Computed values

monoclinic Au6Cu5Mn [P2/m] was studied in DFT (r2SCAN), where its mean Bader charge (Mn) equals 1.03 e, its mean Bader charge (Cu) equals 0.34 e and its mean Bader charge (Au) equals -0.45 e.
Within r2SCAN+rVV10, orthorhombic Br5HK2Sn [Cmc21] is found to have a mean Bader charge (K) of 0.85 e, a mean Bader charge (Sn) of 1.19 e, a mean Bader charge (H) of 0.22 e and a mean Bader charge (Br) of -0.62 e.